Simulation summary

Compound; System; Method; Remark; out-of-plane IR intensity per cell [km/mol]
hydroxylated α-cristobalite SiO2(101) (single silanols, 4.9 OH/nm²); "band of the Si-O stretch of OH bonded to Hf and Si (mixed with the motion of the slab's own bonds; one mode per cell) at the reacting site after the step B-O-H* + HfCl4 → B-O-HfCl3* + HCl (earlier: BCl3 binds at O-H and loses Cl as HCl, then H2O replaces the grafted group's Cl with OH, releasing HCl (twice)), 1.6 nm² supercell"; rev-vdW-DF2; "not checked against measurements; the product may have lower forms"; 100